Simulation summary

Compound  Symmetry  observed  Functional  Formation energy [eV atom⁻¹]
rock salt potassium chloride  Fm-3m, #225  formation enthalpy -436.5 kJ/mol (298 K)  PBE+D3(BJ)  -2.29